Compound; Symmetry; Method; Remark; Bulk over shear modulus; Longitudinal sound speed [km/s]; Transverse sound speed [km/s]; Mean sound speed [km/s]; Debye temperature [K]; Minimum lattice thermal conductivity [W/(m K)]
CaZn(CO3)2; R-3; r²SCAN; -; 2.52; 6.79; 3.46; 3.88; 524; 1.6
PrRh2Ge2; I4/mmm; r²SCAN; metallic, and in good metals electrons carry most of the heat; 1.84; 5.03; 2.83; 3.15; 356; 0.86
Ag1 Al1 Cr4 Te8; F-43m, #216; r2SCAN+rVV10; -; 2.40; 3.91; 2.02; 2.26; 225; 0.49
As2 Ba2 Ca2 O1; I4/mmm, #139; r2SCAN+rVV10; -; 1.50; 4.57; 2.72; 3.01; 300; 0.63
Ba2ScAlS5; Cmc21; r2SCAN+rVV10; -; 1.90; 4.74; 2.64; 2.93; 300; 0.65
Br1 Cu1 Hg1 Se1; Pmma, #51; r2SCAN+rVV10; -; 3.39; 2.74; 1.26; 1.42; 144; 0.34
Mg1 Pd1 Pt1 Zn1; I-4m2, #119; r²SCAN; metallic, and in good metals electrons carry most of the heat; 2.43; 4.54; 2.34; 2.62; 319; 0.86
CaFe2O4-type BaDy2S4; -; r2SCAN+rVV10; -; 1.86; 4.56; 2.55; 2.84; 288; 0.62
In1 Mg1 Nb1 Ru1; F-43m, #216; r²SCAN; -; 3.05; 5.17; 2.47; 2.77; 322; 0.86
MoMnP; Pnma; r²SCAN; metallic, and in good metals electrons carry most of the heat; 1.87; 6.58; 3.68; 4.10; 523; 1.4
Ni8 Ru1 Te8; Fm-3m, #225; r²SCAN; metallic, and in good metals electrons carry most of the heat; 2.11; 4.55; 2.45; 2.74; 299; 0.71
Ag1 Au3 Ba4; Pm, #6; r²SCAN; metallic, and in good metals electrons carry most of the heat; 2.46; 2.51; 1.29; 1.45; 133; 0.27